Simulation summary

AgCd2InSe2S2 [Cm]
functional: r²SCAN+rVV10
incompressibility: 54 GPa

Mo1 O6 Y2 [C2/c]
functional: r²SCAN, of the electrons alone, at long wavelengths
n: 2.090
double refraction: 0.078

In1 Mg1 Ni1 [Fddd], (111) slab, spin-restricted
functional: GGA-PBEsol
specific surface energy: 1.19 J m-2

Ge3 Sb1 Te5 Tl1 [R3m]
functional: derived from HSE06, and from the study of doping limits (r²SCAN, against HSE06's band edges)
energy difference between the n-type and p-type doping limits: -0.01 eV